Calculated properties

NbVO4(110) surface (space group C2/m, No. 12), film 11.0 angstroms in thickness | HSE | net moment 0.33 μB per atom
Sn4TiSe10 (space group P-3m1, No. 164) | r²SCAN+rVV10 (remark: doubtful: it includes the strain energy of another functional's geometry) | energy of formation -0.61 eV per atom
SnZrCa2PN3 (space group Pm, No. 6) | GAM | density of states within about 0.4 eV of the Fermi level 0.051 states/eV per atom | energy of mixing from Ca2ZrSnN4 and Ca2ZrSnP4 in the P2/m structure 103.9 meV/atom
Sr2Pd3CuZn4 (space group P-4m2), Al substituting for Zn (site 1 of 3), 12.5% Al | r²SCAN | density of states within about 0.4 eV of the Fermi level 0.416 states/eV per atom
Nb2TaSiC4 (space group P3m1, No. 156), neutral tantalum monovacancy, 32 atoms per supercell | DFT-LDA | density of states within about 0.4 eV of the Fermi level 0.399 states/eV per atom
Ru5V4Zr (space group P4/mmm, No. 123) | r²SCAN+D3(BJ) | volume 14.0 Å³ per atom
CdYCsBr6(11-20) surface (space group P312, No. 149), film 10.7 angstroms in thickness | GGA-PBEsol | electron affinity 3.59 eV
Ag3SbF12 (space group P-1), neutral F vacancy (site 6 of 6), 32-atom cell, from the pure elements | SevenNet-0+D3(BJ) (machine-learned potential) | defect formation energy 2.66 eV
InSc2N, (10-10)-oriented film, ~14 Å thick, indexed on the ordered crystal's axes, outermost In replaced by Al | HSE | density of states within about 0.2 eV of the Fermi level 0.480 states/eV per atom
Cs4Ca2Cl4IBr3 (space group Amm2) | HSE | energy of formation -2.22 eV per atom
CuNaK2F6 (space group Fm-3m, No. 225) | HLE17 | calculated widest gap near the Fermi level 7.037 eV | calculated gap between filled and empty levels 1.680 eV
Ga2TeSe (space group C2/m) | PET-OMAD-S+D3(BJ) (machine-learned potential) | volume 25.6 Å³ per atom